Calculated properties

r²SCAN+rVV10 with HSE06 band edges run on BaAu2SnS4 (C2221), La on Ba's site, in the growth that favours it most (remark: further charges may be stable) finished: formation energy with Fermi level at valence band top (charge +1) = 0.38 eV, formation energy with Fermi level at valence band top (charge -1) = 2.68 eV